Computed values

## antiperovskite InSc3C (100) surface, terminated by Sc2C over ScIn
r2SCAN results
E_vac − EF: 3.41 eV

## LaAg8Al4 intermetallic (I4/mmm, no. 139), (101) slab, terminated by Ag over Ag and Ag2Al2
r2SCAN results
E_vac − EF: 4.25 eV

## V2CuAl intermetallic (P2_1/m, no. 11), (10-1) slab, terminated by Al over Cu
r2SCAN results
E_vac − EF: 4.59 eV

## Ca2AuGa7 intermetallic (P4mm, no. 99), (001) slab, terminated by a half layer of Ca over Ga
r2SCAN results
E_vac − EF: 3.12 eV